{"compound": "clean copper (111) surface", "system": "ethanethiol adsorbed, 0.88 nm² periodic slab model", "method": "transition-state theory on r²SCAN+rVV10", "Arrhenius desorption activation energy of the intact molecule at 250 °C [eV]": 0.84, "lg(A/s⁻¹) for desorption of the undissociated molecule, T = 250 °C": 16.3, "lg(k_des/s⁻¹), molecular desorption, T = 150 °C": 6.3, "lg(k_des/s⁻¹), molecular desorption, T = 250 °C": 8.3, "lg(k_des/s⁻¹), molecular desorption, T = 350 °C": 9.5, "lg(k_des/s⁻¹), molecular desorption, T = 450 °C": 10.4}
{"compound": "low-density a-InGaZnO₄ (ρ = 5.24 g/cm³)", "system": "O atom (bonded to 2 In and 1 Zn; 3.64 Å from the defect) at interstitial H (charge -1; as a hydroxyl; nearest metals Ga at 2.4 Å, Zn at 2.5 Å, Ga at 3.1 Å, Ga at 3.6 Å and Zn at 3.6 Å)", "method": "r²SCAN", "remark": "not checked against measurements; a learned potential made the glass; it may ionize in a larger cell; metals trap two of the electrons, and in HSE06 such forms are almost never as stable as charge +1; includes a lasting rearrangement of the glass; without the cell's charged background, about 0.2 eV higher per unit of positive charge; with the core hole its sign may differ", "initial-state O 1s core-level binding energy shift relative to the O average in the defect-free film [eV]": -0.10, "initial-state O 1s core-level shift (CLS) from the same atom's binding energy in the pristine structure [eV]": -0.29}
{"compound": "amorphous GaZnO_x (Ga/Zn = 1/5)", "system": "Zn atom (bonded to 4 O; 3.09 Å from the defect) at interstitial H (charge -1; as a hydroxyl; nearest metals Ga at 2.4 Å, Zn at 2.5 Å, Zn at 2.5 Å, Zn at 2.6 Å and Zn at 3.0 Å)", "method": "r²SCAN", "remark": "not checked against measurements; a learned potential made the glass; it may ionize in a larger cell; metals trap two of the electrons, and in HSE06 such forms are almost never as stable as charge +1; includes a lasting rearrangement of the glass; without the cell's charged background, about 0.2 eV higher per unit of positive charge; with the core hole its sign may differ", "initial-state Zn 1s core-level binding energy shift relative to the Zn average in the defect-free film [eV]": -0.03, "initial-state Zn 1s core-level shift (CLS) from the same atom's binding energy in the pristine structure [eV]": 0.39}
{"compound": "shorted BaTiO₃-based FeCAP (P4mm phase, (001) orientation) with Au(001) electrodes", "system": "16 cation-containing layers, TiO₂/BaO lower/upper terminations, face-centred cubic Au strained into registry with the film, atomically abrupt, monodomain, after spontaneous down-to-up polarization reversal", "method": "r²SCAN+rVV10", "remark": "the same calculation in HSE06 missed its lab check; sensitive to the k-mesh; a band edge is near the Fermi level in r2SCAN+rVV10, so carriers may spill into the film", "electron Schottky barrier height with polarization pointing away from the interface [eV]": 0.20, "n-type Schottky barrier with polarisation pointing towards the interface [eV]": 0.39, "hole Schottky barrier height with polarization pointing away from the interface [eV]": 2.03, "p-type SBH (polarization into the interface) [eV]": 1.84}
{"compound": "polar orthorhombic (Pca21) ZrO₂ with Tm on 18.8% of the cation sites and compensating vacancies on 4.69% of the O sites", "system": "cell and ions relaxed to zero stress, single Zr₂₆Tm₆O₆₁ SQS cell", "method": "r²SCAN", "remark": "not checked against measurements; the polar phase is strongly distorted", "unit-cell parameter a [Å]": 5.252, "b-axis length [Å]": 5.138, "lattice constant c [Å]": 5.156}
{"compound": "the reaction N2* → 2 N* on Mo(110) precovered with 5.3 CN per nm²", "system": "1.12 nm² cell", "method": "optB88-vdW//rev-vdW-DF2", "remark": "the same calculation in rev-vdW-DF2 missed its lab check on clean surfaces' barriers; the layer rearranges into a higher form than its reference, and a lower one may exist", "forward activation barrier from the adsorbed reactant [eV]": 0.73, "activation energy of the reverse reaction from the separately adsorbed products [eV]": 2.77, "transition-state energy relative to that on the clean surface, both referenced to the gas phase [eV]": 1.08}
{"compound": "a parallel bilayer of MgCl2 on H-MoTe2 in AbA CaB stacking", "system": "sites lettered from the bottom, anions in capitals, strained to a common lattice", "method": "LDA", "remark": "not checked against measurements", "valence band maximum with respect to the top-surface vacuum level [eV]": -4.994, "CBM vs. vacuum (top surface) [eV]": -3.823}
{"compound": "reaction Al(C2H5)(dmap)* → Al(C2H5)* + dmap* on Al-terminated θ-CuAl2(001)", "system": "dmap: 1-dimethylamino-2-propoxide", "method": "rev-vdW-DF2", "remark": "this method missed its lab check; DFT didn't follow the whole path", "forward activation barrier from the adsorbed reactant [eV]": 0.99}
{"compound": "In-Ga-Zn oxide (amorphous, 2:1:3 metal atomic ratio)", "system": "O atom (bonded to 1 In, 1 Ga and 1 Zn; 3.81 Å from the defect) at an O vacancy (charge +2; the missing O was bonded to 1 In and 2 Zn; nearest metals Zn at 2.2 Å, Zn at 2.3 Å, In at 2.4 Å, Zn at 3.1 Å and In at 3.1 Å)", "method": "HSE06 on r²SCAN geometries", "remark": "such values missed their lab check; a learned potential made the glass", "oxygen-17 quadrupolar coupling C_Q [MHz]": 4.75}
{"compound": "ferroelectric Pca2_1 Hf₀.₅Zr₀.₅O₂(001) film sandwiched between W(110) electrodes under short-circuit conditions", "system": "bcc tungsten constrained to the film's in-plane cell, ordered alloy 8 cationic layers thick held at -1% biaxial strain, one domain, sharp interfaces, polarization defined against the cubic fluorite parent", "method": "LDA on r²SCAN+rVV10 geometries", "remark": "the same calculation in HSE06 missed its lab check", "electron Schottky barrier height with polarization pointing away from the interface [eV]": 1.37, "n-type Schottky barrier with polarisation pointing towards the interface [eV]": 1.56, "hole Schottky barrier height with polarization pointing away from the interface [eV]": 2.64, "p-type SBH (polarization into the interface) [eV]": 2.45}
{"compound": "gas-phase dissociative electron attachment e⁻ + Sn(OH)(Me-amd) → Sn(Me-amd) + OH⁻", "system": "Me-amd: N,N'-dimethylacetamidinato", "method": "PBE0-D3(BJ)//ωB97X-D3(BJ)", "remark": "not checked against measurements", "thermodynamic threshold (T = 0 K) [eV]": 2.20}
{"compound": "6-atom Pt cluster on clean W₂N(001) in the tetragonal β-Mo₂N structure type", "system": "most favorable adsorption geometry found, cluster unreacted with the surface", "method": "GGA-PBEsol", "remark": "the same calculation in r2SCAN+rVV10 missed its lab check; rests on an intact structure that is metastable against reacting with the surface; the surface is metastable, as it has a lower form", "cluster binding energy per atom vs. separated adatoms on the surface (positive = bound) [eV]": -0.06, "ΔE for detaching one adatom to infinite separation on the surface [eV]": -0.01, "energy per atom relative to the bulk metal [eV]": -0.37, "fragmentation energy into adsorbed clusters of 4 and 2 atoms [eV]": 1.72, "fragmentation energy into adsorbed clusters of 3 and 3 atoms [eV]": 1.35}
{"compound": "the aqueous cleavage of the Si-O bond of Si(OSiH3)2(OH)-OSiH3 (a cluster model of SiO2) by water (helped by NH4⁺)", "system": "3 further explicit waters, etchant at 1 mol/L, associative path", "method": "r²SCAN-D4/SMD//B3LYP-D4", "remark": "this method missed its lab check", "Δ‡G at 25 °C (greatest increase from the reactants or any preceding local minimum) [kJ mol⁻¹]": 77.6, "log10 of the Eyring rate constant per bond (s⁻¹) at 25 °C and 1 M etchant": -0.8}
{"compound": "amorphous In-Ga-Zn oxide (In:Ga:Zn = 2:1:1)", "system": "Zn atom (bonded to 4 O; 2.56 Å from the defect) at interstitial H (charge -1; as a hydroxyl; nearest metals Zn at 2.5 Å, Zn at 2.6 Å, In at 2.6 Å, In at 2.8 Å and Ga at 2.8 Å)", "method": "r²SCAN", "remark": "such values missed their lab check; a learned potential made the glass; metals trap two of the electrons, and in HSE06 such forms are almost never as stable as charge +1; includes a lasting rearrangement of the glass; the sign means little, as η is near 1", "⁶⁷Zn NQCC (C_Q) [MHz]": -9.5, "quadrupolar asymmetry": 0.97}
{"compound": "quartz (SiO₂)", "space_group": "P3₂21", "system": "carbon atom occupying an oxygen lattice site (C_{O}), charge +1, spin 1/2, about C1 symmetry, nucleus: Si with 3 O at 1.58 to 1.86 Å and 1 C at 1.84 Å, part of the defect, 1.84 Å from the atom with the most spin", "method": "DD-PBE0 on HSE06 geometries", "remark": "this charge is never the stable one; the isotropic part lacks core polarization", "isotropic ²⁹Si hyperfine parameter A_iso [MHz]": 64.4, "²⁹Si anisotropic HFCC A_aniso (A∥ = A_iso + 2A_aniso) [MHz]": -3.04}
{"compound": "tricarbonyl(2,3-dimethylbutadiene)ruthenium adsorbed on bare Co(0001)", "system": "molecularly adsorbed at 0.68 per nm²", "method": "r²SCAN+rVV10", "shortest Ru(adsorbate)-Co(surface) bond length [Å]": 2.54, "shortest C(adsorbate)-Co(surface) bond length [Å]": 1.85, "shortest O(adsorbate)-Co(surface) bond length [Å]": 2.15, "maximum change in Ru–C bond length upon adsorption [Å]": 0.246, "maximum change in C–O bond length upon adsorption [Å]": 0.074, "largest Δr(C–C) upon adsorption [Å]": -0.014}
{"compound": "ReAl₆", "space_group": "Cmcm", "system": "antisite rhenium on the aluminum sublattice (Re_{Al}), on the 8-fold Wyckoff site (m..)", "method": "PBEsol + dilute-defect thermodynamics", "remark": "not checked against measurements", "apparent defect formation energy at 300 °C, stoichiometric composition [eV]": 1.81, "effective formation energy at 300 °C with 0.2 at.% excess Al [eV]": 3.07, "effective formation energy at 300 °C with 0.2 at.% excess Re [eV]": 0.00}
{"compound": "H-terminated Si(110) (one H per surface Si atom)", "system": "band of the Si-H stretch of SiH bonded to three Si (3 modes per cell) at the reacting site before the step Si-H* + SiMe3(NMe2) → Si-SiMe3* + HNMe2, slab model with a cell area of 1.3 nm²", "method": "r²SCAN+rVV10", "harmonic freq. (intensity-weighted avg.) [cm⁻¹]": 2143, "ν_anh (Morse estimate) [cm⁻¹]": 2063, "harmonic wavenumber ν̃ of the deuterated analogue (D instead of H) [cm⁻¹]": 1541}
{"compound": "unsupported 6-cation-layer (001) slab cleaved from ferroelectric o-HfO₂ (Pca21)", "system": "polar axis along c, N-for-O substitution on the positive face and H⁺ adsorption on the negative face, 1 of each per 26 Å² cell", "method": "one-shot HSE06 on r²SCAN+rVV10 orbitals and geometries", "remark": "not checked against measurements", "surface energy (mean of both faces, relative to the crystal and free NH3 and H2O at 0 K) [J/m^2]": 2.33, "formation energy relative to bulk monoclinic P21/c and gas-phase NH₃ and H₂O at 0 K [meV per cation]": 707.7, "energy of the parent bulk crystal relative to the bulk monoclinic (P21/c) phase [meV per cation]": 71.9}
{"compound": "In-Ga-Zn oxide (amorphous, 2:2:1 metal atomic ratio)", "system": "O atom (bonded to 2 In, 1 Ga and 1 Zn at 1.93 to 2.22 Å), sample 4, generated by quenching, no defect introduced", "method": "LAK on r²SCAN geometries", "remark": "such values missed their lab check; a learned potential made the glass", "oxygen-17 quadrupolar coupling C_Q [MHz]": 2.90}
{"compound": "a regular Zr-O bond near the interface of amorphous ZrO2 on amorphous SiO2", "system": "2.1 Å into the amorphous ZrO2 from interface 1, total charge 0, reaction: Zr-O + H2 → Zr-H + H-O", "method": "RPBE", "remark": "one path at one site in one model; not checked against measurements", "initial-state energy relative to the isolated neutral site and gas-phase H₂ [eV]": 0.28, "E_TS relative to neutral site + H₂(g) [eV]": 2.54, "E_FS relative to neutral site + H₂(g) [eV]": 2.21}
{"compound": "SiMe3(OMe) adsorbed on bare W(110)", "system": "coverage 0.88 per nm², intact", "method": "r²SCAN+rVV10", "remark": "this method missed its lab check", "E_ads (negative for stable adsorption) [eV]": -1.06}
{"compound": "gaseous SbO2", "system": "name: antimony dioxide", "method": "binary-encounter-Bethe (BEB) theory on Hartree-Fock orbitals with an ωB97M-V threshold", "remark": "not checked against measurements", "electron-impact ionisation rate coefficient for Maxwellian electrons at kT = 2 eV [m³/s]": 1.1e-16, "electron-impact ionisation rate coefficient for Maxwellian electrons at kT = 3 eV [m³/s]": 9.6e-16, "electron-impact ionisation rate coefficient for Maxwellian electrons at kT = 5 eV [m³/s]": 6.8e-15, "electron-impact ionisation rate coefficient for Maxwellian electrons at kT = 10 eV [m³/s]": 3.8e-14}
{"compound": "amorphous SiBCN with 8% H (modelled as Si28B24N54C8H10)", "system": "reaction Si-C + H2O → Si-OH + H-C of one molecule with one Si-C bond, at one 1.82 Å bond picked for a low transition state, with the attacked Si bonded to 3 N and 1 C, and the leaving C to 1 B and 2 Si at angles of 106° and 133° to the bond", "method": "transition-state theory on r²SCAN+rVV10", "remark": "not checked against measurements; the glass is a bond-switching model; other bonds change too; the attacked bond doesn't fully break; no tunnelling or back reaction", "log₁₀ A (pre-exponential factor A in s⁻¹, with zero-point correction, 25 °C)": 14.2, "log₁₀ A (pre-exponential factor A in s⁻¹, with zero-point correction, 400 °C)": 13.0, "log₁₀ A (pre-exponential factor A in s⁻¹, with zero-point correction, 900 °C)": 12.7}